First-principles data

Crystal  Space group  Case  Theory  Remark  net μ_spin per cell [μB]  Maximum local spin moment [μB]
schafarzikite-type NiSb₂O₄  -  neutral Ni on the Sb site (Ni_Sb), 28-atom supercell  GGA-PBE  not the ground state; doubtful  5  1.376
Ba₂As₂Se₅  P2₁  neutral As vacancy (V_As) (site 4 of 4), 36-atom supercell  GGA-PBE  -  1.003  0.205